Computed values

Within MACE-MPA-0 (machine-learned potential), ordered Na₁.₅Li₁.₅P [#47] is found to have a lowest optical phonon frequency at Γ (imaginary shown as negative) of -62.04 cm⁻¹.
MnFePt6 [P4/mmm] was studied in PET-OMat-S (machine-learned potential), where its lowest optical phonon frequency at Γ (imaginary shown as negative) equals 75.61 cm⁻¹.
Al₂NP [#156] (biaxially strained by -1% in the (0001) plane) was studied in DFT-PBEsol, where its lowest optical phonon frequency at Γ (imaginary shown as negative) equals 141.4 cm⁻¹.
AuCu9Sn2 [P3m1] was studied in SevenNet-l3i5 (machine-learned potential), where its lowest optical phonon frequency at Γ (imaginary shown as negative) equals 15.65 cm⁻¹.
Within GFN1-xTB (tight binding), w-BN [#186] (+1.5% (0001) biaxial strain, out-of-plane dimension fixed) is found to have a lowest optical phonon frequency at Γ (imaginary shown as negative) of 452.5 cm⁻¹.
Li₃Sb [#225] was studied in PET-OMAD-S (machine-learned potential), where its lowest optical phonon frequency at Γ (imaginary shown as negative) equals 175.2 cm⁻¹.
Within DFT-PBE, a nanosheet of ordered AlSe₀.₅S₀.₅ is found to have a lowest optical phonon frequency at Γ (imaginary shown as negative) of 72.10 cm⁻¹.
B2NP [R3m] was studied in DFT-PBEsol, where its lowest optical phonon frequency at Γ (imaginary shown as negative) equals 289.8 cm⁻¹.
Cr6GaPb [Pm-3] was studied in PET-OMat-S (machine-learned potential), where its lowest optical phonon frequency at Γ (imaginary shown as negative) equals 91.83 cm⁻¹.
ordered W₀.₅Mo₀.₅N [#156] was studied in PET-OMat-S (machine-learned potential), where its lowest optical phonon frequency at Γ (imaginary shown as negative) equals 83.99 cm⁻¹.
Within DFT-PBE, a sheet of TaPtS4 (+3% biaxial strain in its plane) is found to have a lowest optical phonon frequency at Γ (imaginary shown as negative) of -63.24 cm⁻¹.
Sn₂GeSiO₈ [#65] was studied in rigid-ion Morse (force field), where its lowest optical phonon frequency at Γ (imaginary shown as negative) equals 54.39 cm⁻¹.
Within PBE+D3(BJ), CuPt-ordered InGaSb2 [R3m] (at 4 GPa) is found to have a lowest optical phonon frequency at Γ (imaginary shown as negative) of 22.99 cm⁻¹.
Hf3Nb3CN5 [P4mm] was studied in PET-OMat-S (machine-learned potential), where its lowest optical phonon frequency at Γ (imaginary shown as negative) equals 37.32 cm⁻¹.
SiGe [Imm2] (-2.25% biaxial strain in the (100) plane) was studied in DFT-PBE, where its lowest optical phonon frequency at Γ (imaginary shown as negative) equals 97.76 cm⁻¹.
Within DFT (LDA), Ge2SiC [P-6m2] (at 1.5 GPa) is found to have a lowest optical phonon frequency at Γ (imaginary shown as negative) of -217.2 cm⁻¹.